Within r2SCAN with HSE06's shift, Ta0.94Te0.06O2.47 glass (remark: a learned potential made the glass) is found to have a theoretical E_Tauc of 4.577 eV and a refractive index n at λ = 633 nm of 2.101.
Within r2SCAN+rVV10, hafnium scandium silicon oxynitride glass (Sc/(Hf+Sc+Si) = 0.12, Si/(Hf+Sc+Si) = 0.06, N/(N+O) = 0.3) (remark: a learned potential made the glass) is found to have a cv (harmonic, 500 K) of 0.330 J g⁻¹ K⁻¹ and a cv (harmonic, 600 K) of 0.342 J g⁻¹ K⁻¹.